DFT-PBEsol run on Li2ScTaSe4 in P2/m (remark: doubtful: it includes the strain energy of another functional's geometry) finished: formation energy from the elements = -1.23 eV/atom
SevenNet-0+D3(BJ) (machine-learned potential) run on ordered Ba0.5Sr0.5Zr0.5Ti0.5O3 in P4/n, tetragonal finished: formation energy from the elements = -3.29 eV/atom
WC run on Cs2CuScI6 in Fm-3m, cubic (remark: doubtful: it includes the strain energy of another functional's geometry) finished: formation energy from the elements = -1.41 eV/atom
DFT-r2SCAN run on ordered Si0.5Ge2.5Sb4 in Pm, monoclinic (remark: doubtful: it includes the strain energy of another functional's geometry) finished: formation energy from the elements = 0.33 eV/atom
vdW-DF-C09 run on ordered Hf0.5Zr0.5N in P4/mmm, tetragonal (remark: doubtful: it includes the strain energy of another functional's geometry) finished: formation energy from the elements = -2.22 eV/atom
DFT-PBEsol run on Sn3ZrPtS7 in I4mm, tetragonal finished: formation energy from the elements = -0.48 eV/atom
MACE-MPA-0 (machine-learned potential) run on Ga4C in Pm-3m, cubic finished: formation energy from the elements = 0.58 eV/atom
DFT-PBEsol run on NaAgClBr in R3m, rhombohedral finished: formation energy from the elements = -1.07 eV/atom